First-principles data

Compound	Space group	System	Functional	Remark	Result	experiment
Ge1 Si1 Sn2	No. 115	under an applied pressure of 2 GPa	AM05	doubtful: the gap is so narrow that the bands may be crossed or inverted	theoretical smallest valence-to-conduction band gap at the same k-point 0.113 eV	-
zinc-blende indium phosphide	No. 216	+2% biaxial strain parallel to (110)	r2SCAN0	-	theoretical smallest valence-to-conduction band gap at the same k-point 2.116 eV; energy relative to the unstrained structure 8.927 meV atom⁻¹; ⟨σ∥⟩ (tension positive) 2.878 GPa	unstrained InP (sphalerite, F-43m): band gap = 1.35 eV (at Γ)
AgAl2S3I	Cm	-	DFT-PBEsol	-	theoretical smallest valence-to-conduction band gap at the same k-point 1.820 eV	-
AuRhO2	P63/mmc	-	N12	-	theoretical smallest valence-to-conduction band gap at the same k-point 1.132 eV	-